Calculated properties

According to DD-RSH-CAM, Gd on Al's site in GaAl7N8 (Cm) (an ordered alloy, on the 2a site with 4 N neighbours at a mean 1.90 Å) has a distance from the Gd atom to its nearest neighbour, N (charge +1) of 2.17 Å, a displacement of the Gd atom from the lattice site (charge +1) of 0.15 Å, a distance from the Gd atom to its nearest neighbour, N (charge 0) of 2.19 Å and a displacement of the Gd atom from the lattice site (charge 0) of 0.05 Å. According to HSE06, the Gd_Al defect in Al7BN8 (Cm) (chemically ordered alloy, 4b site, 4 N neighbors, mean bond length 1.90 Å) has a distance from the Gd atom to its nearest neighbour, N (charge +2) of 2.16 Å, a displacement of the Gd atom from the lattice site (charge +2) of 0.80 Å, a distance from the Gd atom to its nearest neighbour, N (charge 0) of 2.15 Å, a displacement of the Gd atom from the lattice site (charge 0) of 0.06 Å, a distance from the Gd atom to its nearest neighbour, N (charge -1) of 2.20 Å and a displacement of the Gd atom from the lattice site (charge -1) of 0.12 Å.